DFT results

| compound | space group | functional | result | experiment |
|---|---|---|---|---|
| zinc blende magnesium selenide | - | HSE | calculated band gap 3.67 eV | band gap 4.0 eV (zincblende) |
| Ti4Sr3Cs2O11F2 | Amm2, orthorhombic | r²SCAN+rVV10 | shear modulus 40 GPa; Young's modulus 102 GPa | - |